Calculated properties

- short-circuited IrAl(001)/wz-Ga0.67Sc0.33N(0001)/IrAl(001) heterostructure with each electrode terminated by its Al plane, 8 cation planes thick, ordered alloy with zigzag chains of the rarer cation, CsCl-type IrAl strained to fit the film, abrupt single-domain model, planes numbered from the interface P points away from: r2SCAN+rVV10 (remark: not checked against measurements) out-of-plane polar cation–anion displacement δz in cation plane 7 0.61 Å, out-of-plane polar cation–anion displacement δz in cation plane 8 0.65 Å
- wurtzite Al0.67Sc0.33N(0001) capacitor with short-circuited Mo(110) electrodes, 8 cation planes thick, ordered alloy with zigzag chains of the rarer cation, at +2% biaxial strain, bcc Mo strained to fit the film, abrupt single-domain model, planes counted from the interface that the polarization points away from: r2SCAN+rVV10 (remark: not checked against measurements; the electrode is strained by up to 5.7%) out-of-plane polar cation–anion displacement δz in cation plane 7 0.44 Å, out-of-plane polar cation–anion displacement δz in cation plane 8 0.46 Å
- metal-ferroelectric-metal stack of (001)-oriented P4mm KNbO3 and Rh(001) electrodes at zero bias, 16 cation planes thick, ending in NbO2 below and KO above, fcc Rh strained to fit the film, abrupt single-domain model, polarized toward the top interface, planes counted from the interface that the polarization points away from: r2SCAN+rVV10 (remark: not checked against measurements) out-of-plane polar cation–anion displacement δz in cation plane 7 0.15 Å, out-of-plane polar cation–anion displacement δz in cation plane 8 0.10 Å, out-of-plane polar cation–anion displacement δz in cation plane 9 0.15 Å, out-of-plane polar cation–anion displacement δz in cation plane 10 0.10 Å, out-of-plane polar cation–anion displacement δz in cation plane 11 0.15 Å, out-of-plane polar cation–anion displacement δz in cation plane 12 0.10 Å
- wurtzite Al0.67Sc0.33N(0001) capacitor with short-circuited Pt(111) electrodes, 8 cation planes thick, ordered alloy with zigzag chains of the rarer cation, fcc Pt strained to fit the film, abrupt single-domain model, with 1 N removed and 1 O added for each outermost cation at its top interface, polarized toward the top interface, planes counted from the interface that the polarization points away from: r2SCAN+rVV10 (remark: not checked against measurements) out-of-plane polar cation–anion displacement δz in cation plane 7 0.42 Å